Crystal	Symmetry	Case	Method	Remark	Substitutional energy [eV]
Ti8C5	R-3m	titanium-site platinum (PtTi) (3-fold site), 1 in 16	DFT (r2SCAN)	-	1.2
L21 AlCu2Ti	-	aluminum-site platinum (PtAl), 1 in 8	DFT (r2SCAN)	-	-0.4
SrAl12	C2/m	Zn substituting for Al (site 3 of 3), 1 in 24	DFT (r2SCAN)	-	0.0
Fr2KFeF6	Fm-3m	Ca substituting for K, 1 in 4	DFT (PBEsol)	-	-2.4
Hg4Cd2MgTe7	P1	cadmium-site indium (InCd) (site 2 of 2), 1 in 4	PBEsol+D3(BJ)	doubtful: it includes the strain energy of another functional's geometry	0.6
LaIrAl2	R3m	Ni substituting for Ir, 1 in 16	r2SCAN+rVV10	-	1.2
Ga3AuSc4	P4/mmm	gold-site lithium (LiAu), 1 in 4	hybrid DFT (HSE06)	-	1.2
LaSrAs2O8	I-4	arsenic-site lead (PbAs) (site 1 of 2), 1 in 4	SCAN	doubtful: it includes the strain energy of another functional's geometry	5.3
LaAg9Zn3	P-1	Mg substituting for Ag (10-fold site), 1 in 18	DFT (PBEsol)	-	-0.3
monoclinic GaTe	-	tellurium-site tin (SnTe) (site 3 of 3), 1 in 18	r2SCAN+D3(BJ)-ATM	doubtful	2.4
ilmenite-type MgGeO3	R-3	Ru substituting for Ge, 1 in 8	hybrid DFT (HSE06)	doubtful: it includes the strain energy of another functional's geometry	2.6
cubic BAs	F-43m	Au substituting for B, 1 in 27	PET-OMat-S (machine-learned potential)	-	2.9
IrV6Ge	Pm-3	germanium-site aluminum (Al(Ge)), 1 in 4	PET-OMAD-S (machine-learned potential)	-	0.8
Ir2Co2PtAl5	P-1	Ga substituting for Al (next to 6 Al, 3 Co, 4 Ir and 1 Pt), 1 in 15	hybrid DFT (HSE06)	-	1.0
CuIr3Hf4	I4/mmm	iridium-site nickel (NiIr) (8-fold site), 1 in 12	SOGGA	doubtful: it includes the strain energy of another functional's geometry	1.1
kyanite (Al2SiO5)	P-1	Bi substituting for Al (site 4 of 4), 1 in 8	hybrid DFT (HSE06)	-	7.8